Task: estimate the PBEsol result for As2Nb2P (space group Cm, no. 8).
Answer: calculated E_gap 0.00 eV

Task: estimate the r2SCAN result for BaNiBiO6 (space group P312).
Answer: formation energy from the elements -1.29 eV per atom

Task: estimate the MACE-MPA-0 (machine-learned potential) result for Fe2MgO9Sr3 (space group P-3m1, no. 164) ((0001) plane strained biaxially by -3%).
Answer: cell volume per atom 11.6 A^3/atom

Task: estimate the PBEsol result for Ga2Ni6Zn (space group C2/m, no. 12).
Answer: cell volume per atom 11.3 A^3/atom